PBEsol on r2SCAN geometries gives Ir in solid solution in Pd2Si (space group P-62m) (element-rich limits at μ_i = μ_i(pure element) or where a vacancy formation energy reaches zero, other compounds neglected) (remark: the same calculation in r2SCAN missed its lab check) a Q (V_Pd mechanism, equilibrium, Pd-rich, from the most stable site) of 3.07 eV and an equilibrium E_a for Pd-vacancy-assisted diffusion from the ground-state site, Si-rich of 1.93 eV.